hexagonal lithium iron arsenide (P$\bar{6}$2m) | DFT-r2SCAN | magnetic energy difference ΔE = E$_{other}$ − E$_{FM}$ (lowest-energy other order): -223 meV per magnetic atom
orthorhombic MnYCaGe$_{2}$ (Cmcm) | DFT-r2SCAN | magnetic energy difference ΔE = E$_{other}$ − E$_{FM}$ (lowest-energy other order): -338 meV per magnetic atom
rhombohedral ScFeF$_{6}$ (R$\bar{3}$) | r2SCAN+U | magnetic energy difference ΔE = E$_{other}$ − E$_{FM}$ (lowest-energy other order): -2 meV per magnetic atom
rhombohedral TcFe$_{2}$MnO$_{6}$ (R3) | r2SCAN+U | magnetic energy difference ΔE = E$_{other}$ − E$_{FM}$ (lowest-energy other order): -255 meV per magnetic atom